DFT results

Within DD-RSH-CAM, Ar(i) in monoclinic hafnium oxide (P2_1/c) (remark: this charge state isn't settled) is found to have a r_min(Ar–O), charge state q = -2 of 2.37 Å.
Within RPBE//rev-vdW-DF2, the reaction Co(acac)2(g) + 2/3 Si3H8(g) → CoSi2(s) + 2 CH3CCH(g) + 2 HCHO(g) + 2 CO(g) + 11/3 H2(g) (acac: acetylacetonate) (remark: this method missed its lab check, putting depositions too far uphill) is found to have a reaction energy (electronic) of 5.67 eV, a ΔG_rxn (200 °C, each gas at 1 bar) of -0.63 eV, a ΔG_rxn (300 °C, each gas at 1 bar) of -1.76 eV and a ΔG_rxn (400 °C, each gas at 1 bar) of -2.90 eV.
Within rev-vdW-DF2, WO2 adsorbed on Si-terminated tetragonal WSi2(112) (remark: the surface itself rearranges) is found to have a minimum bond length from adsorbed-species tungsten to surface silicon of 2.56 Å, a nearest-neighbor distance from adsorbate W to surface W of 3.29 Å, a minimum bond length from adsorbed-species oxygen to surface silicon of 1.74 Å and a length of the W–O bond in the adsorbed state of 1.89 Å.
Within RPBE on r2SCAN+rVV10 geometries, one Ag atom on free-standing monolayer 1H-WS2 with two S vacancies, one in each face and as close as they can be (remark: not checked against measurements) is found to have an energy barrier for passing through the monolayer from the landing site of 5.55 eV.
Within ωB97M-V//ωB97X-D3(BJ), gaseous CH3SO2CH2 (remark: not checked against measurements) is found to have an adiabatic electron affinity E_ea of 2.16 eV.
the gas-phase reaction HCN → CN + H was studied in PBE0-D3(BJ), where its enthalpy of reaction at 298 K equals 530.7 kJ mol⁻¹ and its entropy change of the reaction at 298 K and 1 bar equals 116 J/(mol K).
Within binary-encounter-Bethe (BEB) theory on Hartree-Fock orbitals with an ωB97M-V threshold, gaseous Pt(PF3) (name: (trifluorophosphine)platinum) (remark: not checked against measurements; its ionization threshold is unsure; Hartree-Fock's electronic state may differ from DFT's) is found to have a σ_ion (total, electron impact, 70 eV) of 11.3 Å², a σ_ion (total, electron impact, 100 eV) of 11.6 Å², a σ_ion (total, electron impact, 200 eV) of 9.94 Å², a σ_ion (total, electron impact, 500 eV) of 6.28 Å² and a σ_ion (total, electron impact, 1000 eV) of 3.92 Å².
Within LDA, (B, Lu) co-doped layered hexagonal AlN with 8.33% B and 8.33% Lu on the cation sites, layers held flat (no applied stress, one SQS realization with cell contents Al40B4Lu4N48) (remark: the same calculation in HSE06 missed its lab check) is found to have a calculated bandgap energy (counting any defect levels) of 2.80 eV.
Cl⁺ fragment ion production via e⁻ + MgCl(OH) → Mg(OH) + Cl⁺ + 2e⁻ in the gas phase was studied in PBE0-D3(BJ)//ωB97X-D3(BJ) (remark: not checked against measurements), where its thermochemical threshold E_th(0 K) equals 17.64 eV.
Within B2GP-PLYP-D3(BJ)//ωB97X-D3(BJ), the gas-phase dissociative electron attachment e⁻ + WCl5(OH) → WCl4(OH) + Cl⁻ (remark: not checked against measurements) is found to have a thermochemical threshold E_th(0 K) of -1.22 eV.
one Al atom adsorbed on 6% biaxially tensile-strained free-standing pristine graphene (in its adsorbed configuration) was studied in r2SCAN+rVV10 (remark: this method missed its lab check), where its out-of-plane distance from the centre plane of the sheet equals 2.10 Å.
Within r2SCAN-D4/SMD//B3LYP-D4, the aqueous cleavage of the Si-H bond of Si(SiH3)3-H (a cluster model of silicon) by HF2⁻ with NH4⁺ (associative reaction path, 1 M etchant as a preformed complex, 3 added explicit waters) (remark: this method missed its lab check) is found to have a free energy of the pre-reaction complex with respect to the isolated reactants at 25 °C of 27.7 kJ mol⁻¹, a free energy of the Si–F bond-forming transition state TS1 relative to the isolated reactants at 25 °C of 82.9 kJ mol⁻¹, a Gibbs free energy of the intermediate (adduct) relative to the separated reactants at 25 °C of 73.5 kJ mol⁻¹, a free energy of the Si–H cleavage/H-transfer transition state TS2 at 25 °C relative to the reactants at infinite separation of 80.5 kJ mol⁻¹ and a Gibbs free energy of the product complex relative to the separated reactants at 25 °C of -24.5 kJ mol⁻¹.
Within rev-vdW-DF2, the surface reaction AlHCl_ads → AlCl_ads + H_ads on single-crystal W(110) (remark: this method puts whole depositions too far uphill) is found to have a ΔE_r (each adsorbed species calculated separately) of -0.16 eV.
an α-In2Se3-type monolayer of In2Se3 (at -1% biaxial strain, in a form with sixfold metals and the middle anion moved towards a lower metal, on the polar form's lattice) was studied in r2SCAN (remark: not checked against measurements), where its ΔE_tot w.r.t. the polar polymorph equals 30.24 meV per 5-atom cell.
Within r2SCAN-D4//ωB97X-D3(BJ), dissociative electron capture by Mo(PH3) in the gas phase to form Mo⁻ and PH3 (remark: not checked against measurements; a species has a lower, rearranged form) is found to have a thermochemical threshold E_th(0 K) of -0.13 eV.
CdPd (P4/mmm) ((111)-oriented single crystal, current in the (111) plane at 90° to [1-10], completely diffuse boundary scattering at the surfaces) was studied in r2SCAN + a Boltzmann size-effect model (remark: not checked against measurements; its bulk resistivity comes from a calculation that missed its lab check), where its ρ(295 K) of a square wire, w = h = 5 nm equals 15.2 μΩ-cm, its ρ(295 K) of a square wire, w = h = 10 nm equals 9.46 μΩ-cm and its ρ(295 K) of a square wire, w = h = 20 nm equals 6.30 μΩ-cm.
The reaction O-H* + MoCp2H2 → O-MoH(C5H5)2* + H2 (MoCp2H2 = bis(cyclopentadienyl)dihydridomolybdenum) at a full inhibitor layer of bis(dimethylamino)dimethylsilane (bound by SiMe2(NMe2)2 + H* → SiC4H12N* + C2H7N; 2.1 per nm²) on a-SiO2 slab with 4.1 surface OH per nm² (1.45 nm² surface unit cell, gas-phase pressure of 10 Pa) was studied in transition-state theory on HSE06-D3(BJ)//r2SCAN+rVV10 (remark: not checked against measurements; a spectator ligand has slipped on or left its metal; an unconfirmed saddle; one patch of a glass that a learned potential made; the slab has a lower form; with estimated vibrations), where its Arrhenius activation energy referenced to the adsorbed state at 250 °C equals 3.19 eV, its log10(k/s⁻¹) from the adsorbed state at 250 °C equals -18.0, its log10 of the backward rate constant (s⁻¹) at 250 °C equals -7.7 and its base-10 logarithm of the reactive sticking coefficient, 250 °C equals -27.6.
Within r2SCAN+rVV10, the etch step (*Ge)2(*SiH)GeH + H2O2(g) → (*Ge)(*SiH)GeH(OH) + *Ge(OH) (H2O2 breaking the Ge-Ge back bond) on Si0.5Ge0.5(100)(2×1) with one H per dimer atom (1.22 nm² supercell) (remark: this method missed its lab check on barriers; a higher saddle may lie on the way; a lower path may exist; a structure isn't fully relaxed; one random arrangement of the alloy; other bonds change too; the etchant has already bound at the start; the saddle covers only part of the step; the saddle may be that of another motion) is found to have a reverse reaction barrier with an intermediate as the initial state of 5.41 eV.
Within transition-state theory on rev-vdW-DF2//r2SCAN+rVV10, the reaction Mo(NtBu)2(NMe2)2 → Mo(NtBu)2(NMe2)* + NMe2* (Mo(NtBu)2(NMe2)2 = bis(tert-butylimido)bis(dimethylamido)molybdenum) at a full inhibitor layer of aniline (bound by aniline → C6H6N* + ½ H2; 2.6 per nm²) on pristine Mo(110) (1.54 nm² surface unit cell, gas-phase pressure of 10 Pa) (remark: not checked against measurements; from a constrained structure, not a true saddle; the final products' energy is unknown; with estimated vibrations) is found to have a log₁₀ of the net reaction rate per surface site (s⁻¹) at 150 °C, side reactions ignored of -38.8, a log₁₀ of the net reaction rate per surface site (s⁻¹) at 250 °C, side reactions ignored of -32.8 and a log₁₀ of the net reaction rate per surface site (s⁻¹) at 350 °C, side reactions ignored of -28.7.
Within ωB97X-D3(BJ), gaseous MoF4(OH)⁻ (triplet, anion of: tetrafluoro(hydroxo)molybdenum) is found to have a minimum center–ligand bond length r(Mo–F) of 1.886 Å, a maximum centre-to-ligand Mo–F distance of 2.008 Å, a distance between Mo and O of 1.886 Å, a smallest F–Mo–F valence angle of 90 degrees, a largest fluorine–molybdenum–fluorine bond angle of 178 degrees and a smallest ∠(F–Mo–O) of 84 degrees.
Ga(NH3)(OH)(H2O)4²⁺ (aq) (oct., spin mult. 1) was studied in B3LYP-D4/C-PCM with 12 explicit outer waters, where its average Ga–N(NH₃) bond distance equals 2.061 Å, its average gallium–hydroxide bond distance equals 1.900 Å, its average Ga–O_w bond distance equals 2.044 Å, its number of hydrogen bonds donated to outer-sphere water molecules equals 9 and its n_HB accepted from outer-shell waters equals 2.
Within RPBE//rev-vdW-DF2, the reaction Ru(CH2CHCHCH2)(CO)3(g) + 11/2 O2(g) → Ru(s) + 4 CO2(g) + 3 CO(g) + 3 H2O(g) (remark: this method missed its lab check, putting depositions too far uphill) is found to have a reaction energy (electronic) of -20.52 eV, a ΔG_rxn (200 °C, each gas at 1 bar) of -22.76 eV, a ΔG_rxn (300 °C, each gas at 1 bar) of -23.23 eV and a ΔG_rxn (400 °C, each gas at 1 bar) of -23.69 eV.
the elementary step RhCl(CO)2* → RhCl(CO)* + CO* on Rh(111) at an Si precoverage of 9.9 nm⁻² (supercell area of 1.01 nm²) was studied in harmonic transition-state theory on RPBE//rev-vdW-DF2 (remark: may be too fast, as any rise to the separated fragments isn't counted), where its log10 of the reactive uptake coefficient per gas-surface collision at T = 300 °C equals 0.0.
Within r2SCAN, Ge(Si) in beta-silicon nitride (P6_3/m) (total magnetic moment 0 μB for q = 0 and 1 μB for q = -1) (remark: one charge is never the lowest (negative U); this method missed its lab check) is found to have a transition level ε(0/-) measured from the VBM of 4.92 eV and a transition level ε(0/-) measured down from the CBM of 0.06 eV.